[PBEsol on HSE06 geometries] 4H-silicon carbide, Vac_Si–Ti_Si pair, 4H polytype, charge -3, spin 1/2, on the hexagonal site of Si and the quasi-cubic site of Si, about C1 symmetry, nucleus: C with 4 Si at 1.88 to 1.91 Å, 2.91 Å from the atom with the most spin: carbon-13 contact hyperfine coupling = 10.7 MHz, dipolar part of the ¹³C hyperfine interaction, (A∥ − A_iso)/2 = 5.67 MHz, N↑ − N↓ in the atom's Voronoi cell = 0.050 electrons